crystal  case  method  remark  log10 of the uptake rate ratio of Cu(111) to SiOCH at 250 °C  log10 of the uptake rate ratio of Cu(111) to SiOCH at 350 °C
clean Cu(111) vs. SiOCH modelled as methylated a-SiO₂ with 2.8 Si-CH₃/nm² and 1.4 OH/nm²  initial uptake of RuO4 after the inhibitor 3-hexyne (100 Pa; a layer with a one-molecule gap in each cell wherever it stays), 10 Pa precursor partial pressure  transition-state theory on r2SCAN+rVV10 (no better than guessing on published processes)  this method missed its lab check on sticking probabilities; first steps on ideal surfaces, not a film's selectivity; one patch of a glass that a learned potential made; the slab may have a lower form; this approach missed its lab check on selectivity; uptake on Cu(111) may be too high; uptake on SiOCH may be too low  11.5  10.2